Calculated properties

[r²SCAN] Sc5In3N8 in P4mm, #99, S_N defect (site 8 of 8), 6.25% S substitution: average distance from the dopant site to its 6 nearest neighbors = 2.816 Å, change in average atomic volume = 9.802 %
[GGA-PBEsol] SrBe2N2 in I4/mcm, (101) surface, 8.9 Å film: surface energy = 1.36 J/m^2
[r²SCAN] YIrBi in P-62m, #189: heat of formation = -0.71 eV per atom
[HISS] CrMn2Pt in P4/mmm, #123, Cu_Mn defect, 25% Cu substitution (remark: doubtful: the cell isn't fully relaxed): DOS within ~0.4 eV of E_F = 0.359 states/eV per atom, spin polarization around the Fermi energy = -23.33 %, M_tot per cell = 22.69 μB, largest local magnetic moment (spin contribution) = 4.544 μB
[HSE] Ba3Ru2O7 in I4/mmm, neutral Ba vacancy (12-fold site), 24-atom cell, from the pure elements (remark: doubtful: it includes the strain energy of another functional's geometry): energy of formation = 6.49 eV
[HSE] SrCa2Cu2 in Cc, #9, Cu_Ca[0] defect (3-fold site), 30-atom supercell, referenced to the pure elements (remark: doubtful: it includes the strain energy of another functional's geometry): energy of formation = 0.95 eV
[HSE] Ti2Ir2In in P4/mbm, #127, V_Ti[0] defect, 30-atom supercell: DOS within ~0.4 eV of E_F = 0.523 states/eV per atom
[MVS] TiIr2Al in I4/mmm, Ag substituting for Ir, 1 in 16: DOS within ~0.4 eV of E_F = 0.360 states/eV per atom
[GGA-PBEsol] tetragonal YNbO4 in I41/a, (101) surface, 9.3 Å film: valence band maximum below the vacuum level = 5.49 eV
[r²SCAN] (110)-oriented Ti2W surface in I4/mmm, #139, 13.5 Å thick: surface energy = 2.25 J/m^2
[TM] WMoS2Te2 in Pm, #6, free-standing 2D crystal, 1-layer: valence band maximum below the vacuum level = 5.00 eV
[GGA-PBEsol] MnCu3Al6 in P3m1, Hg substituting for Al (site 3 of 6), 1 in 24 (remark: doubtful): M_tot per cell = 5.85 μB
[r²SCAN] (110)-oriented LaCu2 surface in I4_1/amd, #141, 12.7 Å thick: DOS within ~0.2 eV of E_F = 0.678 states/eV per atom
[HISS] (110)-oriented Ti3MnPd4 surface in P4/mmm, #123, 8.7 Å thick (remark: doubtful: it includes the strain energy of another functional's geometry): surface energy = 2.04 J/m^2
[r²SCAN] (100)-oriented MgFe4Sn6 surface in I-42m, #121, 9.8 Å thick: net magnetic moment μ = 0.90 μ_B/atom
[optB88-vdW] In5As2Sb3 in Cm, #8, Si_Sb defect (site 2 of 3), 1 out of 9 (remark: doubtful: it includes the strain energy of another functional's geometry): substitution energy E_sub = 1.08 eV
[GGA-PBEsol] KAlTi2O6 in C2/c, #15: lowest optical phonon frequency at Γ (imaginary shown as negative) = 44.63 cm⁻¹, direction-averaged optical dielectric constant = 3.543, orientationally averaged refractive index in the long-wavelength limit = 1.882
[GGA-PBEsol] BaB2VO6 in R-3, Zn substituting for B, 1 in 8: DOS within ~0.4 eV of E_F = 0.248 states/eV per atom, spin polarization around the Fermi energy = 93.60 %, M_tot per cell = 3 μB, largest local magnetic moment (spin contribution) = 0.952 μB
[BLYP] SrCa3Zn2 in P4mm, (110) surface, 7.9 Å film: work function φ = 1.30 eV
[DFT-LDA] In2GaTeSe2 in P3m1, #156 (remark: doubtful: it includes the strain energy of another functional's geometry): heat of formation = -0.39 eV per atom
[mBEEF] SbSe2, Te substituting for Se (3-fold site) in a sheet, 1 in 48: electron affinity χ = 4.07 eV
[r²SCAN] 2H-ScCuO2 in P6_3/mmc, #194, Sr_Sc defect, 1 out of 8: substitution energy E_sub = 4.21 eV
[HSE] MgPb2SnSe4 in C2/m, #12: calculated min. direct gap = 0.972 eV
[r²SCAN] CaAg6In6 in C2/m, neutral C interstitial, 26-atom cell: DOS within ~0.4 eV of E_F = 0.306 states/eV per atom
[GGA-PBEsol] (101)-oriented SrNi4Sn2 surface in I4/mcm, #140, 13.7 Å thick: surface energy = 1.32 J/m^2
[r²SCAN] (100)-oriented Ta8Sn surface in I4/mmm, #139, 4.9 Å thick: work function φ = 3.62 eV
[r²SCAN] Sr2Au in Pnnm, #58: DOS within ~0.4 eV of E_F = 0.646 states/eV per atom
[DD-RSH-CAM] K2CdPbO4 in P2/m, #10 (remark: doubtful): calculated largest E_g near the Fermi energy = 3.497 eV
[HSE] Y4SnPTe2 in P2/m, #10, P_Te[0] defect (site 2 of 2), 32-atom supercell: DOS within ~0.4 eV of E_F = 0.235 states/eV per atom
[r2SCAN+SOC] hexagonal hafnium diboride: calculated band-gap energy = 0.00 eV [measured: band gap 0 eV (a metal, no gap)]
[DFT-LDA] (11-20)-oriented MgTi5 surface in P-6m2, #187, 7.3 Å thick: work function φ = 3.33 eV
[WC] InGaAlP3 in Cc, #9 (remark: doubtful: it includes the strain energy of another functional's geometry): heat of formation = -0.39 eV per atom